Calculated properties

gaseous SnCl3(NH2), name: amidotrichlorotin | binary-encounter-Bethe (BEB) theory on G0W0 levels//ωB97X-D3(BJ) (remark: not checked against measurements) | total electron-impact ionization cross section at 100 eV 15.4 Å² | total electron-impact ionization cross section at 200 eV 11.8 Å² | total electron-impact ionization cross section at 500 eV 6.75 Å² | total electron-impact ionization cross section at 1000 eV 4.04 Å²